Computed values

OH-terminated β-Ga2O3(010) with 5.8 terminal OH/nm² plus 5.8 bridging OH/nm², reaction O-H* + In(NMe2)3 → O-In(NMe2)2* + HNMe2 (first ligand exchange), 1.37 nm² slab cell / ωB97M-V//r2SCAN+rVV10 (remark: r2SCAN+rVV10 missed its lab check on barriers; a barrierless path may exist; a more strongly bound state lies off this path; the path ends above the lowest product, and the step's own rise may be far lower) / E_a,overall incl. desorption (largest energy increase from any state to a later one) 0.44 eV
clean GaAs(110) surface, etch step (*As)2(*AsBr)GaBr → the surface without it + GaBr(g) (GaBr leaving; once the site has reacted with 1 Br2), periodic slab with a lateral area of 1.35 nm² / rev-vdW-DF2//r2SCAN+rVV10 (remark: not checked against measurements; a spin crossing wasn't calculated; it's only for a move to another site; the saddle may be that of another motion) / effective activation energy E_a,eff (largest rise from any state to any subsequent state, desorption included) 2.07 eV
bare Ta(110), reaction F* + SiF3* → SiF4 (ligand's removal by a reducing agent's fragment; following SiF4 → SiF3* + F*; the grafted Si is bonded to three Ta of the surface), 1.23 nm² cell / RPBE//r2SCAN+rVV10 (remark: not checked against measurements; a higher saddle may lie on the way; other bonds change too) / E_a,overall incl. desorption (largest energy increase from any state to a later one) 0.99 eV
bare amorphous Al2O3, etch step *OH + *OH → *O + H2O(g) (H2O forming from OH and a neighbouring OH; once the site has reacted with 2 HF), at a site with one O that starts bonded to H at 0.97, Al at 1.86 and Al at 1.87 Å, whose 0.97 Å bond breaks, 1.11 nm² cell / r2SCAN+rVV10 (remark: not checked against measurements; a higher saddle may lie on the way; includes a rearrangement after desorption; one patch of a glass that a learned potential made; the initial surface may have a lower form) / effective activation energy E_a,eff (largest rise from any state to any subsequent state, desorption included) 1.77 eV
fluorinated bixbyite In2O3(111), with 3.4 F per nm², ligand transfer F* + SiCl2(CH3)2 → Cl* + SiFCl(CH3)2, which hands Cl to a top In atom (originally bonded to 3 O and 3 F), 1.78 nm² cell / r2SCAN+rVV10 (remark: this method missed its lab check on barriers; a more strongly bound state lies off this path; the reagent may bind far more strongly at the surface's O) / E_a,overall (largest rise from any state to a later one, incl. desorption) 0.78 eV
fivefold site of GaF3(01-12), ligand transfer F* + SiHCl(CH3)2 → H* + SiFCl(CH3)2, which hands H to a top Ga atom (originally bonded to 5 F), lateral cell area of 2.01 nm² / r2SCAN+rVV10 (remark: this method missed its lab check on barriers; a lower path may exist; a more strongly bound state lies off this path) / E_a,overall (largest rise from any state to a later one, incl. desorption) 1.10 eV
Ge(111) with one H on each top Ge atom, etch step (*Ge)SiH3 + H(g) → *Ge• + SiH4(g) (H• breaking the last Si-Ge back bond, from the Si side), lateral cell area of 1.25 nm² / HSE06-D3(BJ)//r2SCAN+rVV10 (remark: this method missed its lab check on barriers; no saddle was found; semilocal DFT tends to lower or remove radicals' barriers) / E_a,overall (largest rise from any state to a later one, incl. desorption) 0.28 eV
near-surface diffusion of P deeper into Si/Ti-terminated Ti5Si3(0001), 2.1 × 10¹⁴ P atoms/cm², from the preferred adsorption site to the preferred site up to 2.15 Å below the surface / BEEF-vdW on rescaled rev-vdW-DF2 geometries (remark: not checked against measurements) / overall energy barrier without zero-point correction 2.32 eV
dimerized Si0.5Ge0.5(100)-(2×1) with all dimer atoms singly capped by hydrogen, etch step (*Si)GeH3 + H(g) → *Si• + GeH4(g) (H• breaking the last Ge-Si back bond, from the Ge side; once the site has reacted with 2 H2), initial-state d(Ge–H) = 1.53, 1.53, 1.54 Å, d(Ge–Si) = 2.40 Å, broken bond 2.40 Å, 1.22 nm² surface cell / rev-vdW-DF2//r2SCAN+rVV10 (remark: r2SCAN+rVV10 missed its lab check on barriers; no saddle was found; one random arrangement of the alloy; semilocal DFT tends to lower or remove radicals' barriers) / effective activation energy E_a,eff (largest rise from any state to any subsequent state, desorption included) 0.26 eV
mono-H-terminated diamond(111) (one H per top C), etch step (*C)3CH + F(g) → (*C)3C• + HF(g) (F• taking H), lateral cell area of 0.88 nm² / RPBE//r2SCAN+rVV10 (remark: r2SCAN+rVV10 missed its lab check on barriers; no saddle was found; semilocal DFT tends to lower or remove radicals' barriers) / E_a,overall (largest rise from any state to a later one, incl. desorption) 0.24 eV
AlN (0001) slab carrying 0.75 F per top Al, ligand transfer F* + Hacac → acac* + HF, which hands acac to a top Al atom (originally bonded to 3 N and 3 F), lateral cell area of 1.33 nm² / rev-vdW-DF2//r2SCAN+rVV10 (remark: r2SCAN+rVV10 missed its lab check on barriers; a bond has opened before the start, over an unknown barrier; other bonds change too; the barrier may be largely the molecule's release from another site; the polar slab has an unscreened field; the product has a lower form) / E_a,overall (largest rise from any state to a later one, incl. desorption) 1.73 eV
fivefold site of ScF3(100), ligand transfer F* + SiCl2(CH3)2 → Cl* + SiFCl(CH3)2, which hands Cl to a top Sc atom (originally bonded to 5 F), lateral cell area of 1.62 nm² / rev-vdW-DF2//r2SCAN+rVV10 (remark: r2SCAN+rVV10 missed its lab check on barriers; a more strongly bound state lies off this path) / E_a,overall (largest rise from any state to a later one, incl. desorption) 0.69 eV
S migration toward the surface in the Si-terminated hexagonal MoSi2(10-11) slab, 1.4 S atoms/nm², from the most stable subsurface site within 2.15 Å of the surface to the most stable surface site / rev-vdW-DF2 (remark: not checked against measurements; a host atom moved far off its site; metastable, as a structure with a displaced host atom lies over 1 eV lower; a lower minimum on the inner side makes the barrier from there higher; the saddle leads to a state with a displaced host atom) / overall energy barrier without zero-point correction 0.05 eV / ZPE(TS) − ZPE(IS) -0.01 eV / pre-exponential factor at 300 °C 4.9e+12 s⁻¹
bare α-quartz SiO2(0001), dangling bonds closed as Si–O–Si bridges, etch step (*O)3SiF + HF(g) + H2O(g) → (*O)2SiF2 + *OH + H2O(g) (HF breaking the Si-O back bond, with H2O as the proton's relay; once the site has reacted with 1 HF), periodic slab with a lateral area of 1.44 nm² / r2SCAN+rVV10 (remark: this method missed its lab check on barriers; a better way to the gas may need less) / effective activation energy E_a,eff (largest rise from any state to any subsequent state, desorption included) 1.04 eV
(0001) β-Si3N4 bearing 6.0 Si-H bonds and 6.0 NH groups per nm², etch step (*N)2(*NH)SiH + HF(g) + NH3(g) → (*N)(*NH)SiHF + *NH + NH3(g) (HF breaking the Si-N back bond (to *N), with NH3 as the proton's relay), periodic slab with a lateral area of 1.50 nm² / HSE06-D3(BJ)//r2SCAN+rVV10 with a CCSD(T) cluster correction (remark: r2SCAN+rVV10 missed its lab check on barriers; a better way to the gas may need less) / effective activation energy E_a,eff (largest rise from any state to any subsequent state, desorption included) 1.22 eV
Si(100)-2×1 with both atoms of every dimer capped by a single H, reaction Si-H* + Co(iPr-amd)2 → Si-Co(iPr-amd)* + HiPr-amd (ligand exchange on a hydrogen-ended surface; iPr-amd = N,N'-diisopropylacetamidinato), 1.18 nm² slab cell / rev-vdW-DF2//r2SCAN+rVV10 (remark: not checked against measurements) / E_a,overall incl. desorption (largest energy increase from any state to a later one) 1.38 eV
near-surface diffusion of B deeper into Al/Rh-terminated RhAl(110), 1.3 × 10¹⁴ B atoms/cm², from the preferred adsorption site to the preferred site up to 2.15 Å below the surface / r2SCAN+rVV10 on rescaled rev-vdW-DF2 geometries (remark: not checked against measurements; run without spin, though it may be magnetic) / overall energy barrier without zero-point correction 1.07 eV
hydroxylated ZnO(10-10) (wurtzite) with 3.0 terminal OH, 3.0 bridging OH and 3.0 H2O per square nanometre, reaction O-H* + BCl3 → O-BCl2* + HCl (first ligand exchange), 1.34 nm² slab cell / rev-vdW-DF2//r2SCAN+rVV10 (remark: r2SCAN+rVV10 missed its lab check on barriers; other bonds change too; the path ends above the lowest product, and the step's own rise may be far lower; the products lie above the transition state; the saddle covers only part of the step) / E_a,overall incl. desorption (largest energy increase from any state to a later one) 0.96 eV
(100) LiF surface, ligand transfer F* + Ga(NMe2)3 → NMe2* + GaF(NMe2)2, which hands NMe2 to a top Li atom (originally bonded to 5 F), lateral cell area of 1.18 nm² / r2SCAN+rVV10 (remark: this method missed its lab check on barriers; a higher saddle may lie on the way; a lower path may exist; no saddle was found; the product has a lower form) / E_a,overall (largest rise from any state to a later one, incl. desorption) 4.29 eV
inward diffusion of H at the ferromagnetic Co(0001) surface, H coverage 14.7 nm⁻² (7 per cell), least strongly bound atom, lowest-energy subsurface site at depth ≤ 2.15 Å → lowest-energy site at depth 2.15–4.3 Å, others stay on the surface / BEEF-vdW on rescaled rev-vdW-DF2 geometries (remark: not checked against measurements) / overall energy barrier without zero-point correction 0.56 eV
outward diffusion of S at the Si-terminated TaSi2(10-12) surface, 1.0 S atoms/nm², from its most stable site up to 2.15 Å deep to that on the surface / RPBE on rescaled rev-vdW-DF2 geometries (remark: not checked against measurements; a host atom moved far off its site; metastable, as a structure with a displaced host atom lies over 1 eV lower; a lower route may have been missed) / overall energy barrier without zero-point correction 0.55 eV
outward migration of fluorine at the Co/Si-terminated (110) surface of CoSi2, 8 F adatoms per cell (9.9 per nm²), the least tightly bound one going from its lowest-energy absorbed state 2.15–4.3 Å deep to the lowest-energy one up to 2.15 Å deep, the rest staying on the surface / r2SCAN+rVV10 on rescaled rev-vdW-DF2 geometries (remark: not checked against measurements; the shallow and deep sites lie at nearly one depth; the layer reconstructs the surface, and other reconstructions may be lower; a host atom moved far off its site) / overall energy barrier without zero-point correction 0.85 eV
bare InP(110), etch step *PH2 + *PH → *P + PH3(g) (PH3 forming from PH2 and a neighbouring PH; once the site has reacted with 3 HF), 1.47 nm² cell / rev-vdW-DF2//r2SCAN+rVV10 (remark: not checked against measurements; a better way to the gas may need less; a higher saddle may lie on the way; the initial surface may have a lower form; the reference surface relaxed to a lower form; the saddle covers only a later part of the step) / E_a,overall (largest rise from any state to a later one, incl. desorption) 1.57 eV
diffusion of subsurface S toward the Rh(100) surface, θ = 1.7 S atoms nm⁻², segregation from the preferred site 2.15–4.3 Å deep to the preferred surface site / rev-vdW-DF2 (remark: not checked against measurements; the saddle leads to a state with a displaced host atom) / overall energy barrier without zero-point correction 0.26 eV / ZPE(TS) − ZPE(IS) -0.03 eV / pre-exponential factor at 300 °C 1e+13 s⁻¹